Relaxed structures from a DFT study of Au on In's site in In3AlAs4 (P-43m)

They can include metastable forms and reference structures, such as a clean host or a free molecule. Learned potentials proposed many of the starting structures, and made any amorphous part.

A periodic cell (Al6As24AuIn17, charge +3, atomic moments summing to 0.6 μB), relaxed in DD-RSH-CAM:
48
Lattice="-5.9727 -5.9727 5.9727 -5.9727 5.9727 5.9727 -5.9727 0 -11.9455" pbc="T T T"
As -10.498 -1.414 -7.405
As -7.311 1.466 -7.442
In -8.968 -2.971 -5.966
Al -11.868 0.037 -5.994
Al -5.89 -0.003 -5.961
In -8.95 3.003 -5.984
As -7.409 -1.403 -4.563
As -10.646 -4.526 -4.516
As -13.252 -1.461 -4.5
As -10.499 1.44 -4.535
As -4.546 1.464 -4.531
Au -11.89 -2.977 -2.969
In -5.97 -2.978 -2.985
In -14.926 -0.007 -2.974
In -8.957 0 -2.997
In -2.985 0.002 -2.991
In -11.95 2.996 -2.985
In -5.979 2.993 -2.969
As -16.488 -1.42 -1.417
As -10.686 -1.417 -1.432
As -4.541 -1.416 -1.433
As -13.402 1.449 -1.429
As -7.414 1.415 -1.417
As -10.514 4.534 -1.428
In -8.962 -2.994 -0.007
Al -5.965 0.002 -0.014
Al -0.067 -0.021 -0.039
In -8.947 2.987 0.011
Al -12.03 0.073 0.053
As -13.392 -1.416 1.441
As -7.41 -1.4 1.408
As -10.515 1.437 1.428
As -4.553 1.427 1.431
As -7.395 4.553 1.439
In -2.96 0.006 2.944
In -5.966 -2.982 2.96
In -14.954 0.008 3.014
In -8.966 -0.004 2.988
In -5.973 2.985 2.986
As -7.396 -4.513 4.528
As -13.376 1.44 4.537
As -10.512 -1.411 4.574
As -7.398 1.411 4.561
In -8.951 -3.005 5.98
Al -11.959 0.008 5.986
In -8.969 2.979 5.961
As -10.502 1.41 7.395
As -7.405 4.531 7.389

A periodic cell (Al6As24AuIn17, atomic moments summing to 1.2 μB), relaxed in DD-RSH-CAM:
48
Lattice="-5.9727 -5.9727 5.9727 -5.9727 5.9727 5.9727 -5.9727 0 -11.9455" pbc="T T T"
In -8.936 0.009 -8.971
As -10.504 -1.421 -7.41
As -7.344 1.491 -7.447
In -8.978 -2.993 -5.963
Al -11.914 -0.015 -5.956
Al -5.964 0.024 -5.98
In -8.937 2.985 -5.982
As -10.6 -4.533 -4.57
As -7.413 -1.414 -4.552
As -13.307 -1.487 -4.501
As -10.5 1.43 -4.542
As -4.543 1.431 -4.534
Au -11.788 -2.999 -2.986
In -5.976 -2.978 -2.979
In -14.912 -0.019 -2.977
In -8.986 -0.026 -2.966
In -2.982 0.003 -2.988
In -11.945 2.984 -2.987
In -5.973 2.986 -2.977
As -10.621 -1.432 -1.405
As -4.541 -1.423 -1.424
As -13.377 1.438 -1.422
As -7.411 1.417 -1.425
As -10.522 4.551 -1.427
In -8.984 -2.976 -0.013
Al -11.961 0.025 0.028
Al -5.975 -0.001 0
In -8.967 2.981 -0.003
As -13.375 -1.422 1.444
As -7.411 -1.422 1.421
As -10.52 1.439 1.448
As -4.544 1.423 1.422
As -7.404 4.541 1.422
In -5.973 -2.982 2.972
In -14.964 0.012 2.965
In -8.959 0.003 2.994
In -5.979 2.976 2.978
As -7.393 -4.542 4.531
As -13.395 1.431 4.537
As -4.542 4.522 4.532
As -10.512 -1.426 4.562
As -7.392 1.41 4.562
In -8.937 -2.993 5.983
Al -11.956 0.01 5.971
In -8.957 2.982 5.974
As -10.503 1.412 7.403
As -7.392 4.545 7.389
Al -11.938 -0.014 11.913

A periodic cell (Al6As24AuIn17, charge +1, atomic moments summing to 1.7 μB), relaxed in DD-RSH-CAM:
48
Lattice="-5.9727 -5.9727 5.9727 -5.9727 5.9727 5.9727 -5.9727 0 -11.9455" pbc="T T T"
As -10.502 -1.422 -7.405
As -7.361 1.453 -7.428
In -8.961 -2.976 -5.966
Al -11.904 0.001 -5.971
Al -5.93 0.009 -5.976
In -8.954 2.996 -5.981
As -7.394 -1.413 -4.562
As -10.557 -4.513 -4.512
As -13.317 -1.461 -4.515
As -10.503 1.432 -4.544
As -4.539 1.443 -4.538
Au -11.944 -2.988 -2.981
In -14.928 -0.007 -2.975
In -8.958 -0.006 -3.001
In -2.985 -0.001 -2.988
In -11.945 2.986 -2.986
In -5.975 2.987 -2.982
As -10.567 -1.457 -1.456
As -16.494 -1.412 -1.409
As -4.542 -1.428 -1.433
As -13.384 1.433 -1.427
As -7.407 1.417 -1.43
As -10.512 4.535 -1.426
In -8.958 -2.997 -0.009
Al -11.98 0.003 -0.001
Al -5.97 -0.002 -0.007
Al -0.038 0.01 0.005
In -8.952 2.981 0.003
As -13.386 -1.419 1.433
As -7.403 -1.423 1.418
As -10.517 1.414 1.416
As -4.55 1.426 1.43
As -7.397 4.543 1.434
In -5.968 -2.987 2.979
In -14.94 0.006 3.009
In -8.958 -0.003 2.986
In -2.974 0.004 2.966
In -11.943 2.986 2.979
In -5.972 2.985 2.993
As -7.402 -4.532 4.537
As -13.361 1.426 4.545
As -10.511 -1.424 4.554
As -7.394 1.411 4.558
In -8.956 -2.997 5.979
Al -11.943 -0.003 5.981
In -8.962 2.981 5.967
As -10.505 1.417 7.401
As -7.403 4.535 7.399
